Simulation summary

We ran r2SCAN on amorphous gallium tin oxide (Ga:Sn = 1:1 in atomic ratio) with interstitial hydrogen (mean over sites) (remark: a learned potential made the glass; not checked against measurements; the RPA puts such levels lower in energy; some of its traps are shallow in r2SCAN, and may ionise in a larger cell) and found that its (−/+) defect level below the bottom of the conduction band is -0.64 eV and its E$_c$ − E(+1/-1), both charge states taken after any downhill hop is -0.62 eV.